DFT results

[r2SCAN+SOC] DyBi₂O₄Cl [P4/mmm, tetragonal]: thermopower S (undoped, a direction, 900 K) = -644 uV/K, thermopower S (undoped, c direction, 900 K) = -519 uV/K
[r2SCAN+SOC] CdIn₂SnAs₄ [I4̄2m, tetragonal] (remark: The undoped crystal's own electrons and holes change the coefficient by 10 μV/K or more up to 10¹⁹ per cm³ at 300 K, up to 10¹⁹ at 600 K and up to 10²⁰ at 900 K, and the second set's often at heavier doping and lower temperature too. Those values, of which some even have their sign reversed, hang on the gap, and on giving electrons and holes the same relaxation time. r2SCAN usually makes a gap too narrow. HSE06 gives these bands a gap of 0.30 eV): thermopower S (undoped, a direction, 300 K) = -74 uV/K, thermopower S (undoped, a direction, 600 K) = -69 uV/K, thermopower S (undoped, a direction, 900 K) = -63 uV/K, thermopower S (undoped, c direction, 300 K) = -78 uV/K, thermopower S (undoped, c direction, 600 K) = -67 uV/K, thermopower S (undoped, c direction, 900 K) = -61 uV/K
[HSE06+SOC] ZrS₂ [R3̄m, rhombohedral]: thermopower S (undoped, a direction, 900 K) = -551 uV/K, thermopower S (undoped, c direction, 900 K) = 753 uV/K
[r2SCAN+SOC] RuAsP [Pmn2₁, orthorhombic] (remark: The undoped crystal's own electrons and holes change the coefficient by 10 μV/K or more up to 10¹⁹ per cm³ at 600 K and up to 10²⁰ at 900 K, and the second set's often at heavier doping and lower temperature too. Those values hang on the gap, and on giving electrons and holes the same relaxation time. r2SCAN usually makes a gap too narrow. HSE06 gives these bands a gap of 0.95 eV): thermopower S (undoped, c direction, 300 K) = -195 uV/K, thermopower S (undoped, c direction, 600 K) = -100 uV/K, thermopower S (undoped, c direction, 900 K) = -87 uV/K
[r2SCAN+SOC] BiIn₃S₄ [Cc, monoclinic] (remark: The undoped crystal's own electrons and holes change the coefficient by 10 μV/K or more up to 10¹⁸ per cm³ at 600 K and up to 10¹⁹ at 900 K, and the second set's often at heavier doping and lower temperature too. Those values, of which some even have their sign reversed, hang on the gap, and on giving electrons and holes the same relaxation time. r2SCAN usually makes a gap too narrow. HSE06 gives these bands a gap of 1.05 eV): intrinsic Seebeck coefficient at 600 K = -552 uV/K, intrinsic Seebeck coefficient at 900 K = -408 uV/K
[r2SCAN+SOC] LaMg₃Bi₃ [R3̄, rhombohedral] (remark: The undoped crystal's own electrons and holes change the coefficient by 10 μV/K or more up to 10¹⁸ per cm³ at 600 K and up to 10¹⁹ at 900 K, and the second set's often at heavier doping and lower temperature too. Those values hang on the gap, and on giving electrons and holes the same relaxation time. r2SCAN usually makes a gap too narrow. HSE06 gives these bands a gap of 0.48 eV): intrinsic Seebeck coefficient at 300 K = 136 uV/K, intrinsic Seebeck coefficient at 600 K = 106 uV/K, intrinsic Seebeck coefficient at 900 K = 93 uV/K
[r2SCAN+SOC] chalcopyrite MgSiAs₂: intrinsic Seebeck coefficient at 900 K = -295 uV/K
[r2SCAN+SOC] Na₂PdH₂ [I4/mmm, tetragonal] (remark: The undoped crystal's own electrons and holes change the coefficient by 10 μV/K or more up to 10²⁰ per cm³ at 300 K, up to 10²¹ at 600 K and up to 10²¹ at 900 K, and the second set's often at heavier doping and lower temperature too. Those values, of which some even have their sign reversed, hang on the overlap, and on giving electrons and holes the same relaxation time. r2SCAN can close a real gap. HSE06 gives these bands no gap): intrinsic Seebeck coefficient at 300 K = -28 uV/K, intrinsic Seebeck coefficient at 600 K = -45 uV/K, intrinsic Seebeck coefficient at 900 K = -55 uV/K